{"compound": "Si(NH2)(OH)2-NH2 + HF reaction in water (Si–N bond breaking, silicon nitride cluster model)", "system": "3 further explicit waters, etchant at 1 mol/L, associative path", "method": "LC-ωPBE-D3(BJ)/SMD//B3LYP-D4", "remark": "this method missed its lab check; the change with temperature is unreliable; ωB97M-V's Si-N barriers are far below those from measured etch rates", "common logarithm of the transition-state theory (TST) rate per bond per second in 1 molar etchant at 80 °C": 8.6}
{"compound": "CHFI + F⁺ + 2e⁻ channel in the electron ionization of gas-phase CHF2I", "method": "ωB97M-V//ωB97X-D3(BJ)", "0 K thermochemical limit for the reaction [eV]": 22.42}
{"compound": "otherwise H-saturated 4H-SiC(000-1)", "system": "reaction CH3Cl(g) → CH3* + Cl* (dissociative adsorption) at two neighbouring top atoms (bare C and bare C), 0.98 nm² cell", "method": "r2SCAN+rVV10", "remark": "not checked against measurements", "adsorption energy before reaction, E(adsorbed) − E(separated) [eV]": -0.28, "reaction energy from separated reactants to product [eV]": -3.48}
{"compound": "amorphous Si3N4, surface groups: 4.3 NH2/nm² + 4.3 NH/nm²", "system": "reaction N-H* + SiMe3(NHSiMe3) → N-SiMe3* + SiMe3(NH2) (SiMe3(NHSiMe3) = hexamethyldisilazane), 1.16 nm² cell, gas at 10 Pa", "method": "transition-state theory on r2SCAN+rVV10", "remark": "this method missed its lab check on sticking probabilities; its edge-sharing tetrahedra may be unusually reactive; one patch of a glass that a learned potential made; the slab has a lower form", "log10 of the net rate per site in s⁻¹ at 150 °C, ignoring competing reactions": -13.0, "log10 of the net rate per site in s⁻¹ at 250 °C, ignoring competing reactions": -10.9, "log10 of the net rate per site in s⁻¹ at 350 °C, ignoring competing reactions": -9.5, "log10 of the net rate per site in s⁻¹ at 450 °C, ignoring competing reactions": -8.4}
{"compound": "the gas-phase reaction TeMe → Te + Me", "method": "PBE0-D3(BJ)", "remark": "spin-orbit coupling is treated only roughly", "Te-C bond length to the leaving ligand in the reactant [angstrom]": 2.135, "total Mayer-Wiberg bond order to the leaving ligand": 1.03, "relaxed force constant of the bond that breaks [N/m]": 219, "Bader charge of the leaving ligand in the reactant [e]": -0.19, "vertical electronic dissociation energy (unrelaxed fragments) [kJ/mol]": 270}
{"compound": "bcc Mo Σ9 (114)[1-10] symmetrical tilt grain boundary containing Sn", "system": "substituting for Mo, 1.19 solute atoms per nm²", "method": "LAK + Landauer transport", "remark": "the same calculation in r2SCAN missed its lab check on pure metals' clean boundaries; may not be converged", "change in specific resistance relative to the clean grain boundary [fΩ m²]": 0.002, "area-normalized resistance [fΩ m²]": 0.961, "mean electron reflection probability [%]": 53.2, "Landauer–Büttiker conductance per unit area [×10¹⁵ S/m²]": 0.5540}
{"compound": "HfN", "space_group": "Fm-3m", "system": "cobalt in an interstitial position", "method": "RPBE on r2SCAN geometries", "remark": "not checked against measurements; it pushes an atom of N off its site", "dissolution energy of Co, referenced to bulk Co [eV]": 6.06}
{"compound": "amorphous TiO2 with 4.1×10¹⁴ OH/cm²", "system": "reaction O-H* + HfCpCl3 → O-HfCl3* + CpH (HfCpCl3 = trichloro(cyclopentadienyl)hafnium), 1.46 nm² cell, gas at 10 Pa", "method": "transition-state theory on r2SCAN+rVV10", "remark": "this method missed its lab check on sticking probabilities; one patch of a glass that a learned potential made; with estimated vibrations", "lg(A/s⁻¹) for the forward reaction of the adsorbed reactant, T = 250 °C": 12.5, "log10(k/s⁻¹) from the adsorbed state at 250 °C": 1.8}
{"compound": "CuAl2", "space_group": "I4/mcm", "system": "silicon substituting for copper", "method": "LAK + defect scattering theory", "remark": "not checked against measurements", "isotropic average of the dilute-limit defect resistivity per at.% [μΩ cm per at.%]": 3.30}
{"compound": "formation of HF* and Al* from AlF* and H* on Ru(0001)", "method": "optB88-vdW//rev-vdW-DF2", "remark": "the same calculation in rev-vdW-DF2 missed its lab check; only an estimate, as no saddle converged; the top lies below the separated reactants or products", "E_TS − E_IS, with the reactants adsorbed separately as the initial state [eV]": 2.41}
{"compound": "amorphous In-Ga-Zn oxide (In:Ga:Zn = 3:1:2)", "system": "O atom (bonded to 3 In and 1 Zn at 2.04 to 2.41 Å), defect-free, quenched sample 4", "method": "LAK on r2SCAN geometries", "remark": "such values missed their lab check; a learned potential made the glass", "¹⁷O NMR quadrupolar coupling parameter C_Q [MHz]": 3.06}
{"compound": "YPd", "space_group": "Cmcm", "method": "r2SCAN+SOC", "remark": "not checked against measurements", "spin-summed Fermi surface area [Å⁻²]": 24.3, "⟨v_F⟩ [×10⁵ m/s]": 5.75, "Fermi-level DOS per atom [states/(eV atom)]": 0.633}
{"compound": "SiGe (F-43m) with N on 1.56% of the Ge sites (3.7×10²⁰ cm⁻³)", "system": "ordered alloy, periodic array of neutral dopants, at the undoped r2SCAN lattice, site symmetry 3m, no spin-orbit coupling", "method": "r2SCAN meta-GGA", "remark": "not checked against measurements", "shift of the valence band maximum on doping, referenced to the host atomic cores [eV]": -0.025, "valence-band-edge spectral weight after doping [%]": 93, "N character of the VBM [%]": 0.9, "VB edge exchange splitting (minority spin minus majority spin) [eV]": -0.008}
{"compound": "amorphous SiO2 with 4.1 OH per nm²", "system": "reaction O-H* + Hf(OtBu)4 → O-Hf(OtBu)3* + tBuOH (Hf(OtBu)4 = tetrakis(tert-butoxo)hafnium) at a full inhibitor layer of acetic acid (bound by AcOH + OH* → C2H3O2* + H2O; 3.4 per nm²), 1.45 nm² cell", "method": "rev-vdW-DF2//r2SCAN+rVV10", "remark": "not checked against measurements; one patch of a glass that a learned potential made; the separated products may be too high; the slab has a lower form", "overall reaction energy, separated reactants to separated products [eV]": -0.41}
{"compound": "gas-phase dissociation MoCl3(NEtMe)⁻ → MoCl2(NEtMe)⁻ + Cl", "method": "ωB97M-V//ωB97X-D3(BJ)", "remark": "not checked against measurements", "E_diss at 0 K [eV]": 4.27}
{"compound": "loss of one I atom from adsorbed WOI4 to the surface, forming WOI3* and I*, on Si-terminated WSi2(112) in the tetragonal phase", "method": "r2SCAN+rVV10//rev-vdW-DF2", "remark": "this method puts whole depositions too far uphill; the surface itself rearranges", "reaction energy at infinite separation of the adsorbed species [eV]": -1.13}